Calculated properties

r2SCAN+rVV10 run on clean (1̄11) facet of m-HfO₂, etch step F2(g) → F (on 1 Hf) + F (on 2 Hf) (F2 breaking its F-F bond), cell area 1.31 nm² (remark: other bonds change too) finished: zero-point correction to the reaction energy (from the separated reactants to the product) = 0.04 eV